Computed values

[r2SCAN meta-GGA] LaY4Sc2 [P1]: density of states at the Fermi level = 1.11 per eV per atom
[r2SCAN+rVV10] CuGaTe4Cl4 [P21/c]: electron band mass = 0.97 m_0
[r2SCAN meta-GGA] HfNb2Fe [Cmcm]: maximum ρλ over the transport axes = 20.8 ×10⁻¹⁶ Ω m², spin polarization P of the electric current = 10 %
[r2SCAN meta-GGA] SrSO3 [P21/m]: volume per atom = 14 Å³/atom
[r2SCAN meta-GGA] Li3TaO4 [I4/mmm]: energy above the convex hull = 60 meV atom⁻¹, cohesive energy E_c = 5.66 eV per atom, crystallographic density D_x = 6.20 g/cc, formation energy with SOC = -2.649 eV per atom
[r2SCAN+rVV10] C13H15N3O8 [P-1]: splitting of the top two valence bands = 0.00 eV
[r2SCAN meta-GGA] AgAu2Zn [Cmmm]: Ag-4d N(E_F) per eV per Ag atom = 0.038, Au-5d N(E_F) per eV per Au atom = 0.079, Zn-3d N(E_F) per eV per Zn atom = 0.005
[r2SCAN meta-GGA] MgPt3Zn2 [P4/mmm]: imaginary part of the interband dielectric function at 0.5 eV = 16, imaginary part of the interband dielectric function at 0.75 eV = 32, imaginary part of the interband dielectric function at 1 eV = 18, imaginary part of the interband dielectric function at 1.25 eV = 19, imaginary part of the interband dielectric function at 1.5 eV = 20, imaginary part of the interband dielectric function at 2 eV = 15
[r2SCAN meta-GGA] Pt3Ag3Au [P63/m]: maximum ρλ over the transport axes = 20.0 ×10⁻¹⁶ Ω m²
[r2SCAN meta-GGA] Zr4AuZn3 [Pmm2]: K = 116 GPa
[r2SCAN+rVV10] K4Ac3US8 [R-3m]: m_e* (DOS) = 0.61 m_0, effective density of states for electrons at T = 300 K = 1.2e+19 per cm³, energy separation to the next conduction band of the same spin = 0.07 eV, hole mass = 4.0 m_0, effective hole mass for density of states calculations = 5.7 m_0, valence band effective density of states N_v at 300 K = 3.4e+20 per cm³
[r2SCAN meta-GGA] Ba2Zn3Si4 [C2/m]: maximum ρλ over the transport axes = 109 ×10⁻¹⁶ Ω m²
[r2SCAN+U] Ag2CuFeF7 [C2/c]: number of electrons in occupied 2p states per F atom = 5.7, F 2p-band center vs. VBM (occupied states) = -4.35 eV
[r2SCAN meta-GGA] MnFeAs [P-62m]: largest sphere-integrated spin magnetic moment = 3.74 μ_B; vs expt.: MnFeAs (Cu2Sb type, P4/nmm): ordered moment = 3.6 μB (for Mn, M(II) site, mainly Mn)
[r2SCAN+U shifted to the HSE06 gap] DyMnO3 [Pnma]: refractive index n_a at 589 nm = 2.39, refractive index along the b axis at 589 nm = 2.27, n (E ∥ c, λ = 589 nm) = 2.49
[r2SCAN meta-GGA] Nb2PtAu [Cmmm]: number of electrons in occupied 4d states per Nb atom = 4.3, occupied Nb 4d band centre relative to E_F = -2.46 eV, number of electrons in occupied 5d states per Pt atom = 8.8, occupied Pt 5d band centre relative to E_F = -4.08 eV, number of electrons in occupied 5d states per Au atom = 9.5, occupied Au 5d band centre relative to E_F = -5.66 eV
[r2SCAN meta-GGA] RbBS3 [P21/c]: B NQCC (absolute value) = 0.384 MHz, frequency of the uppermost B NQR line = 0.192 MHz
[r2SCAN with spin–orbit coupling] CH3OSCl [P21/c]: VB spin splitting = 0.00 meV, α (VB spin splitting) = 0.00 eV Å, SOC-induced conduction-band spin splitting = 0.00 meV, k-linear conduction-band spin-splitting coefficient = 0.00 eV Å
[r2SCAN+rVV10] Ba3InP3 [Cmce]: m_h* (∥ c) = 0.64 m_0, hole effective mass along the b axis = 0.99 m_0, hole eff. mass (a direction) = 4.6 m_0
[r2SCAN meta-GGA] YScNi2Zn [Imm2]: spectral width of the indefinite-permittivity range = 0.00 eV, average interband dielectric loss factor ε″ over the 800–2500 nm band = 36
[r2SCAN with spin–orbit coupling] C13H13NO2S [P-1]: VB spin splitting = 0.00 meV, α (VB spin splitting) = 0.00 eV Å, SOC-induced conduction-band spin splitting = 0.00 meV, k-linear conduction-band spin-splitting coefficient = 0.00 eV Å
[r2SCAN+rVV10] C19H15NO4 [P-1]: volume per atom = 9 Å³/atom
[r2SCAN+rVV10] LiBaP [P-6m2]: energy above the convex hull = 38 meV atom⁻¹, cohesive energy E_c = 3.54 eV per atom, crystallographic density D_x = 3.87 g/cc
[r2SCAN meta-GGA] RbCaCdF6 [Imma]: volume per atom = 17 Å³/atom
[r2SCAN meta-GGA] La3RuIn3Ge2 [P-62m]: La-site V_zz = -2.79 ×10²¹ V/m², η of the EFG at La = 0.22, La NQCC (absolute value) = 13.9 MHz, frequency of the uppermost La NQR line = 2.97 MHz, Ru-site V_zz = 0.82 ×10²¹ V/m², η of the EFG at Ru = 0.00
[r2SCAN+U] Cs3PuNb2O8 [P-3m1]: volume per atom = 21 Å³/atom
[r2SCAN+rVV10] Na3Ce2VSe6 [C2/m]: V-site V_zz = -1.48 ×10²¹ V/m², η of the EFG at V = 0.13, V NQCC (absolute value) = 1.87 MHz, frequency of the uppermost V NQR line = 0.399 MHz
[r2SCAN meta-GGA] MnNiRhIn [F-43m]: on-site magnetic moment m_Mn = 3.94 μ_B, on-site magnetic moment m_Ni = 0.70 μ_B, on-site magnetic moment m_Rh = 0.47 μ_B
[r2SCAN+rVV10] RbBi [P21/c]: rigidity modulus = 5.7 GPa, modulus of elasticity = 14.9 GPa, Poisson's coefficient ν = 0.30, crystallographic density D_x = 5.60 g/cc, K = 11.9 GPa, universal anisotropy factor A_U = 1.4
[r2SCAN+U] CoMn2V3(PO4)6 [P1]: electron band mass = 7.70 m_0
[r2SCAN+rVV10] Rb2BaCdP2 [Pmc21]: electron band mass = 0.20 m_0
[r2SCAN meta-GGA] Ba2MgIn2 [C2/m]: CIELAB lightness L* = 76, a* coordinate in CIELAB color space = -1, CIE b* = 1, CIELAB chroma C* = 2